Simulation summary

r2SCAN predicts that the (201) surface of Mg3Ni2 (space group P4/mbm) (no spin) has a work function of 3.6 eV.
r2SCAN gives SrIn14TcO24 (space group P-1, no. 2) a volume per atom of 13 Å³/atom.
HSE06 gives RbLi5Nb6O12 (space group P-3, no. 147) a calculated VBM–CBM gap of 1.4 eV.
the study of a defect (r2SCAN+rVV10, against HSE06's band edges) predicts that an interstitial hydrogen atom (H_i) in wurtzite SiC has a defect formation energy at mid-gap under the most favorable growth conditions of 2.97 eV.
r2SCAN predicts that the (0001) facet of Mg6Zr2C (space group P-3m1, no. 164) (slab: large) has a r²SCAN ΔE_ads(H) of -0.13 eV, a r²SCAN ΔE_ads(N) of -0.82 eV and a r2SCAN adsorption energy of H relative to that of N of 0.69 eV.
r2SCAN gives the (0001) surface of Na3Ta8N12 (space group P-31m) a surface energy γ of 1.2 J/m^2.
HSE06 predicts that Ca3TeSe2 (space group Immm, no. 71) has a calculated lowest direct bandgap of 3.00 eV and a calculated SOC-corrected band gap of 2.33 eV.
r2SCAN predicts that Ca2PtGa3 (space group Cm, no. 8) has a magnetic moment of 0.0 μB/atom.
r2SCAN+rVV10 predicts that the (101) facet of BaCdS2 (space group Pnma, no. 62) has an E_vac − E_VBM of 4.9 eV.
r2SCAN+D4 predicts that orthorhombic BiSbSe3 (space group Pnma, no. 62) has a ⟨γ⟩_Wulff of 0.29 J/m^2, a percentage area of the main crystallographic form in the equilibrium habit of 33 %, an ECS flatness of 1.72, a particle elongation (Gibbs–Wulff construction) of 1.13, a sphericity of the equilibrium crystal shape of 0.85 and a formation energy of a 5 nm nanoparticle of -0.284 eV per atom.
r2SCAN gives K5NaLiAl3Ge2O12 (space group P1) an energy relative to the most stable decomposition products of 31 meV per atom.
r2SCAN gives Ba3CrO5 (space group I4/mcm) a calculated lowest direct bandgap of 1.44 eV.